Computed values

According to r²SCAN, a nanosheet of Cl2Zn (-0.75% in-plane biaxial strain) has an ionisation energy of 8.1 eV.
At the rSCAN level, a sheet of HfS2 shows an ionisation energy of 6.8 eV.
At the r²SCAN level, a nanosheet of Bi2Ge2S5 shows an ionisation energy of 5.9 eV.
At the HSE level, a nanosheet of Ge2SeTe shows an ionisation energy of 4.6 eV.
According to DFT-LDA, a nanosheet of BrFPb has an ionisation energy of 7.2 eV.
At the DFT-LDA level, a nanosheet of S3Sb2 (uniaxial strain of +0.8% parallel to the shortest primitive vector) shows an ionisation energy of 5.6 eV.
At the DFT-LDA level, a sheet of BiOI shows an ionisation energy of 6.4 eV.
At the LAK level, a nanosheet of AgF shows an ionisation energy of 5.4 eV.